At the DFT-PBEsol level, Fe2PtPd3Ni2 [Pmm2] (+0.8% equibiaxial strain in (001)) shows a net magnetic moment μ of 1.14 μB/atom. At the DFT (r2SCAN) level, Pb2FeTaO6 [P4/mmm] (+0.8% equibiaxial strain in (001)) (remark: not the ground state) shows a net magnetic moment μ of 0.49 μB/atom. At the DFT-PBE level, ScLaBiFeO6 [R3] (+2.4% (0001) biaxial strain, out-of-plane dimension fixed) shows a net magnetic moment μ of 0.50 μB/atom. According to DFT (LDA), La2NiO4 [Fmmm] has a net magnetic moment μ of 0.00 μB/atom. In experiments on unstrained Fe (Im-3m), the saturation moment per atom is 2.22 μB (ground state). At the DFT (LDA) level, Fe [Im-3m] (-0.8% biaxial strain in the (001) plane) shows a net magnetic moment μ of 1.97 μB/atom. At the DFT-PBE level, TiVO4 [Pnc2] (-2.4% biaxial strain in the (100) plane) shows a net magnetic moment μ of 0.17 μB/atom. According to AM05, La2FeScO6 [P4/mmm] has a net magnetic moment μ of 0.25 μB/atom. At the RPBE level, C14 Laves phase NbFe2 [P63/mmc] (+2% biaxial strain in the (0001) plane) shows a net magnetic moment μ of 1.03 μB/atom. According to PBE+U, Na8MnO6 [P63cm] has a net magnetic moment μ of 0.20 μB/atom. According to DFT-PBEsol, LiNiPO4 [R-3] has a net magnetic moment μ of 0.00 μB/atom. At the DFT (r2SCAN) level, Mn2SbVO6 [P-1] shows a net magnetic moment μ of 0.00 μB/atom. At the WC+SOC level, MnTe [Fm-3m] (remark: not the ground state) shows a net magnetic moment μ of 2.10 μB/atom. At the HSE03 level, Ag2CoSnO4 [C2/m] (alternating spin-up and spin-down (010) planes) shows a net magnetic moment μ of 0.00 μB/atom. At the DFT-PBEsol level, FePt3Ni2 [P2/m] shows a net magnetic moment μ of 0.86 μB/atom. According to DFT-PBEsol, TbGaAs [P-6m2] has a net magnetic moment μ of 1.91 μB/atom. At the DFT-PBE level, RuCo4Cu [C2/m] (-1.2% uniaxial deformation along [100]) shows a net magnetic moment μ of 1.00 μB/atom.